With transition-state theory on rev-vdW-DF2//r²SCAN+rVV10 (no better than guessing on published processes), we obtain for the initial uptake of bis(ethylcyclopentadienyl)ruthenium after the inhibitor trimethoxy(propyl)silane (100 Pa; a layer with a one-molecule gap in each cell wherever it stays) on bare Ru(0001) versus methylated amorphous SiO2 (a model of SiOCH), with 2.8 Si-CH3 and 1.4 OH per nm² (precursor at 10 Pa) (remark: this method missed its lab check on sticking probabilities; first steps on ideal surfaces, not a film's selectivity; one patch of a glass that a learned potential made; the limits are for a further step that takes 1 s or no time; the slab may have a lower form; this approach missed its lab check on selectivity; uptake on SiOCH may be too high) a lower limit of log10 of the uptake rate on Ru(0001) over that on SiOCH (150 °C) of 19.1 and a upper limit of log10 of the uptake rate on Ru(0001) over that on SiOCH (150 °C) of 22.0.